Calculated properties

Q: What does ωB97M(2) with measured sublimation enthalpies give for the reaction NiCp2(g) + 1/3 (CH3)2NNH2(g) → Ni(s) + 2 CpH(g) + 2/3 HCN(g) (remark: the same calculation in ωB97M-V missed its lab check)?
A: The 298 K reaction enthalpy is 0.85 eV.

Task: estimate the HSE06 ΔSCF on r2SCAN+rVV10 geometries result for a C atom (bonded to 3 H and Al; one of 3 alike) of intact adsorbed AlMe3 on (2×1)-reconstructed Si(100) surface with one Si–NH2 and one Si–H per dimer, all Si–NH2 on the same side of the row (surface coverage 0.85 nm⁻²) (remark: not checked against measurements).
Answer: C 1s core-electron binding energy shift (ΔCEBE) relative to C attached to 3 H and Al in an isolated Al(CH3)3 molecule -2.38 eV

Task: estimate the PBEsol (partly with r2SCAN force constants) + T-matrix and Boltzmann transport result for Ni on Al's site in zinc-blende AlAs [F-43m] (neutral, 3 unpaired electrons, 1e20 defects/cm³) (remark: the same calculation in r2SCAN missed its lab check; leaves out scattering by the defect's spin or reorientation).
Answer: relative reduction in κ_ph (300 K) 34 % and additional thermal resistivity at room temperature 7.3 m K/kW

Q: What does r2SCAN+rVV10 give for the reaction Si-O + NH3 → Si-NH2 + H-O of one molecule with one Si-O bond in amorphous Zn2SiO4 (at one 1.63 Å bond picked as typical, with the attacked Si bonded to 4 O, and the leaving O to 1 Si and 2 Zn at angles of 124° and 129° to the bond, before the molecule comes) (remark: a learned potential made the glass)?
A: The net charge on the attacked Si by Bader partitioning is 3.22 e and the QTAIM charge of the leaving O atom is -1.48 e.

Q: What does r2SCAN on HSE06 geometries give for a Mg–Si defect pair (Mg_Hf–Si_Hf) in ferroelectric orthorhombic HfO2 (charge -1, spin 1/2, about C1 symmetry, nucleus: Hf with 7 O at 2.09 to 2.22 Å, 3.58 Å from the atom with the most spin) (remark: this charge is never the stable one; the electron may be partly the host's own; the isotropic part lacks core polarization)?
A: The ¹⁷⁷Hf isotropic hyperfine parameter a_iso is -9.06 MHz and the axial part (A∥ − A_iso)/2 of the ¹⁷⁷Hf hyperfine tensor is 0.25 MHz.

Q: What does r2SCAN meta-GGA give for an O atom (bonded to 2 In and 1 Ga; 3.60 Å from the defect) at an O vacancy (charge 0; the missing O was bonded to 3 In; nearest metals In at 1.6 Å, In at 1.8 Å, In at 2.3 Å, Ga at 3.6 Å and In at 3.8 Å) in amorphous indium gallium oxide with an atomic In:Ga ratio of 3:1 (remark: not checked against measurements; a learned potential made the glass; with the core hole its sign may differ)?
A: The O 1s binding energy shift in the initial-state approximation, relative to the O mean in the pristine film is -0.08 eV and the initial-state O 1s core-level shift (CLS) from the same atom's binding energy in the pristine structure is 0.09 eV.

Q: What does r2SCAN+rVV10 give for SrTiO3(001) (tetragonal, SrO-terminated), starting from the bare surface, with 7.4 O per square nanometre exchanged for 2 F apiece (1.21 nm² surface cell) (remark: a rebuilt layer, which a real surface needn't reach)?
A: The mean net atomic charge (Bader) before modification, surface Ti that gains 1 added F neighbors is 2.32 e, the post-modification mean Bader charge of surface Ti bound to 1 added F is 2.34 e, the starting mean length of the surviving Ti–O back bonds at surface Ti to which 1 added F will be bonded is 1.957 Å and the average backbond length to O after the modification for surface Ti bound to 1 of the added F (intact backbonds only) is 1.946 Å.

Q: What does r2SCAN molecular dynamics give for the recoil ejection of N from the surface of bare TiN(111), ending in Ti (N atom 1.14 Å below the topmost atom, with 6 N-Ti bonds to the surface, 9.892 eV recoil along the outward surface normal, 0.93 nm² cell, 0 K, single trajectory)?
A: The restoring force on N at 4.73 fs is 4.34 eV/Å, the restoring force on N at 10.02 fs is 0.43 eV/Å, the restoring force on N at 14.6 fs is -2.40 eV/Å, the restoring force on N at 19.8 fs is 1.65 eV/Å, the restoring force on N at 24.27 fs is 4.61 eV/Å and the restoring force on N at 30.63 fs is 4.08 eV/Å.